## polar Pca2₁ orthorhombic ZrO$_{2}$, (111) film at +2% biaxial strain
r2SCAN+rVV10 results
effective number of nearest neighbors of Zr: 6.6
mean bond length at Zr sites: 2.155 Å
effective number of nearest neighbors of O: 3.4
mean bond length at O sites: 2.154 Å

## a-In–Ga–Zn–O with cation ratio In:Ga:Zn = 1:3:2, Ga atom (bonded to 5 O; 3.74 Å from the defect) at an O vacancy (charge +2; the missing O was bonded to 2 In, 1 Ga and 1 Zn; nearest metals In at 2.1 Å, Ga at 2.2 Å, Zn at 2.5 Å, Zn at 3.6 Å and In at 3.6 Å)
LAK on r2SCAN geometries results
remark: such values missed their lab check; a learned potential made the glass; the sign means little, as η is near 1
gallium-71 quadrupolar coupling C_Q: -16.3 MHz

## cubic diamond (C), Al at a substitutional site, charge 0, spin 1/2, about C3v symmetry, nucleus: C with 3 C at 1.49 to 1.50 Å and 1 Al at 1.84 Å, with the most spin
r2SCAN on HSE06 geometries results
remark: in a test radical the isotropic part was over 25% off the all-electron value
isotropic ¹³C hyperfine coupling constant: 45.4 MHz
dipolar part of the ¹³C hyperfine interaction, (A∥ − A$_{iso}$)/2: 34.4 MHz

## Si(100)-(2×1), with one F on each dimer atom, etch step (*Ge)SiF3 + *Ge-F → *Ge + *Ge + SiF4(g) (SiF4 leaving, with a neighbour's F; once the site has reacted with 2 F2; Ge in place of two of the site's Si neighbours), 1.18 nm² cell
r2SCAN+rVV10 results
ΔZPE of the barrier: -0.02 eV
ΔZPE for the step to the separated products: -0.02 eV

## Ru(hfac)2(CO)2 adsorbed on Ru(0001), hfac: hexafluoroacetylacetonate
detailed balance with unit sticking on rev-vdW-DF2 results
remark: this method missed its lab check on binding energies
log10 of the thermal desorption rate constant k$_{des}$ in s⁻¹ at 200 °C: -15.2
log10 of the thermal desorption rate constant k$_{des}$ in s⁻¹ at 300 °C: -8.8
log10 of the thermal desorption rate constant k$_{des}$ in s⁻¹ at 400 °C: -4.4

## gaseous nOctSH, name: 1-octanethiol
ωB97M-V//ωB97X-D3(BJ) results
remark: not checked against measurements; the ion is at best metastable
electron affinity (adiabatic, anion in loosely held pieces): -0.51 eV
vertical detachment energy (VDE) of the anion as a loosely bound fragment complex: 2.64 eV

## clean Cu(111) compared with amorphous SiO$_{2}$ with an OH density of 4.1 nm⁻², initial uptake of (cyclopentadienyl)tris(dimethylamido)hafnium after the inhibitor hexafluoroacetylacetone (enol) (100 Pa; a layer with a one-molecule gap in each cell wherever it stays), precursor at 10 Pa
transition-state theory on r2SCAN+rVV10 (no better than guessing on published processes) results
remark: this method missed its lab check on sticking probabilities; first steps on ideal surfaces, not a film's selectivity; one patch of a glass that a learned potential made; the slab has a lower form; this approach missed its lab check on selectivity; uptake on Cu(111) may be too high
base-10 logarithm of the uptake rate on Cu(111) relative to SiO$_{2}$ at 150 °C: 0.0
base-10 logarithm of the uptake rate on Cu(111) relative to SiO$_{2}$ at 250 °C: -0.1
base-10 logarithm of the uptake rate on Cu(111) relative to SiO$_{2}$ at 350 °C: -0.8

## GaN(0001) with every outermost Ga singly capped (OH:H$_{2}$O = 3:1), after adsorptive uptake of 3.8 HCl nm⁻², 1.05 nm² cell
r2SCAN+rVV10 results
remark: a rebuilt layer, which a real surface needn't reach; from a provisional projection; the polar slab has an unscreened field; the starting surface has a lower form
initial mean ICOHP of intact Ga–N backbonds, surface Ga later bonded to 1 added Cl: -5.61 eV
average Ga-N back-bond ICOHP after surface modification (unbroken bonds, surface Ga with 1 added Cl): -5.61 eV

## A15 Mo3Sn [Pm-3n], r2SCAN structure
LAK results
average carrier speed at the Fermi level: 5.99 ×10⁵ m/s

## amorphous In-Ga-Zn oxide (In:Ga:Zn = 4:2:3), O atom (bonded to 2 In, 1 Ga and 1 Zn; 3.47 Å from the defect) at interstitial H (charge -1; as a hydroxyl; nearest metals In at 2.6 Å, In at 2.7 Å, In at 2.8 Å, In at 2.8 Å and Zn at 3.1 Å)
r2SCAN results
remark: not checked against measurements; a learned potential made the glass; it may ionize in a larger cell; metals trap two of the electrons, and in HSE06 such forms are almost never as stable as charge +1; includes a lasting rearrangement of the glass; without the cell's charged background, about 0.2 eV higher per unit of positive charge; with the core hole its sign may differ
O 1s binding energy shift in the initial-state approximation, relative to the O mean in the pristine film: 0.49 eV
O 1s BE shift (initial state only, same atom, defective minus pristine): -0.04 eV

## Heusler Ni2ZrGa [Fm-3m], r2SCAN structure
HSE06 results
remark: the lattice has imaginary phonons at 295 K in one or more functionals
resistivity–mean free path product, constant-λ approximation: 10.9 ×10⁻¹⁶ Ω m²

## a-In–Ga–Zn–O with cation ratio In:Ga:Zn = 5:1:6, Ga atom (with a share of the trapped electrons; neighbours O at 1.82, 1.86 and 1.91 Å; nearest metal In at 2.71 Å; 1.48 Å from the defect) at an O vacancy (charge 0; the missing O was bonded to 1 In, 1 Ga and 2 Zn; nearest metals Ga at 1.5 Å, In at 2.0 Å, Zn at 2.1 Å, Zn at 2.8 Å and Zn at 2.9 Å)
r2SCAN results
remark: not checked against measurements; a learned potential made the glass; with the core hole its sign may differ
Ga 1s binding energy shift in the initial-state approximation, relative to the Ga mean in the pristine film: 0.03 eV
Ga 1s BE shift (initial state only, same atom, defective minus pristine): 0.20 eV

## the gas-phase dissociative ionization e⁻ + SbO2Br → SbOBr + O⁺ + 2 e⁻
ωB97M-V//ωB97X-D3(BJ) results
remark: not checked against measurements
reaction threshold energy from thermochemistry at 0 K: 15.88 eV

## Ce-doped tetragonal Hf$_{0.5}$Zr$_{0.5}$O$_{2}$ (P42/nmc) with 12.5% of the cation sites substituted, clamped to the polar phase's (111) plane at -2% biaxial strain, in its own lowest orientation, one quasi-random Hf14Zr14Ce4O64 cell
LDA results
remark: the same calculation in r2SCAN+rVV10 missed its lab check
mean static relative permittivity at constant strain: 44.2
static ε$_{zz}$ at fixed strain, z along the film normal and the fourfold axis at about 55° to z: 62.5
lowest principal low-frequency permittivity at constant strain, electronic plus ionic: 23.9
middle eigenvalue of the static dielectric tensor at fixed strain: 33.7
largest eigenvalue of the static dielectric tensor at fixed strain: 75.0

## amorphous SiO2 with 4.1 OH per nm², reaction O-H* + SiH2I2 → O-SiHI2* + H2 (first ligand exchange), 1.45 nm² cell
r2SCAN+rVV10 results
remark: one patch of a glass that a learned potential made
ε$_{HOMO}$ of the starting slab relative to the vacuum level: -8.14 eV
lowest unoccupied eigenvalue of the slab prior to the step (E$_{vac}$ = 0): -1.94 eV
μ$_{z}$(TS) − μ$_{z}$(initial surface) per cell with z pointing out of the surface: -0.29 e Å

## Al-terminated θ-CuAl2(100) with one adsorbed H atom per cell, cut with its top layer 1.09 Å above the next (Al) layer, 115 Å² surface cell
r2SCAN results
remark: the bare face reconstructs in this cell
mean Al-H bond length between added atoms and substrate: 1.60 Å